Zr2N2ClBr in R3m, sheet, 1 layer by PBE+D3(BJ) => nearest-neighbor distance averaged over all atoms 2.364 Å, thickness excluding van der Waals radii 6.405 Å, a-axis length 3.618 Å
triclinic RuP$_4$, Si substitutional on P (Si$_{\mathrm{P}}$) (site 5 of 6), dopant: Si, 8.33% by LDA => a-axis length 4.651 Å, lattice parameter b 7.195 Å, unit-cell parameter c 7.445 Å, ⟨d$_{NN}$⟩ (dopant site, 4-fold coordination) 2.323 Å, change in cell volume per atom 0.653 %